DFT results

layered hexagonal (held flat) Al0.67Sc0.33N with Si on 6.25% of the cation sites and compensating vacancies on 2.08% of the cation sites, stress-free, one quasi-random Al28Sc16Si3N48 cell / r2SCAN+rVV10 / effective coordination number of Al: 4.4 / mean bond length of Al: 1.968 Å / effective coordination number of Sc: 4.8 / mean bond length of Sc: 2.103 Å / effective coordination number of Si: 3.7 / mean bond length of Si: 1.799 Å
Lu-doped layered hexagonal AlN (8.33% of cation sites, layers held flat), epitaxially strained to the (0001) plane of the wurtzite phase at -3% biaxial strain, single Al44Lu4N48 SQS / r2SCAN+rVV10 / effective coordination number of Al: 3.1 / mean bond length of Al: 1.757 Å / effective coordination number of Lu: 4.1 / mean bond length of Lu: 2.055 Å / effective coordination number of N: 3.0 / mean bond length of N: 1.763 Å